When AlIn₃Sb₄ in R3m, No. 160 (+4.5% biaxial strain in the (0001) plane) is calculated with PBEsol, the out-of-plane strain normal to (0001) is -2.439 %.
We ran rev-vdW-DF2 on Ge₂SbGaTe₅ in P3m1, No. 156 (-2% biaxial strain in the (0001) plane) and found that its out-of-plane strain normal to (0001) is 2.152 %.
When NaK₂Cl₃ in P-3m1, No. 164 (-0.75% biaxial strain in the (0001) plane) is calculated with PBEsol, the out-of-plane strain normal to (0001) is 0.723 %.
We ran PBE on hexagonal CoMnGe (+1.6% biaxial strain in the (0001) plane) and found that its out-of-plane strain normal to (0001) is -0.813 %.
When NbTaNa₂O₆ in R3, No. 146 (+1% biaxial strain in the (0001) plane) is calculated with r2SCAN, the out-of-plane strain normal to (0001) is -0.757 %.
We ran PBEsol on WMo2N3 in P-3m1 (+1.6% biaxial strain in the (0001) plane) and found that its out-of-plane strain normal to (0001) is -0.886 %.
When δ-WN in P-6m2 (-0.75% biaxial strain in the (0001) plane) is calculated with PBEsol, the out-of-plane strain normal to (0001) is 0.624 %.
We ran PBEsol on Nb₄TaZrN₆ in P3m1, No. 156 (-1.5% biaxial strain in the (0001) plane) and found that its out-of-plane strain normal to (0001) is 0.781 %.